r2SCAN meta-GGA predicts that the (40-1) surface of GaFe8 [C2/m, #12] has a workfunction of 4.23 eV.
r2SCAN meta-GGA predicts that the (11-20) surface of Cu4NiGe [P-3m1, #164] (spin-unpolarized) has a workfunction of 4.86 eV.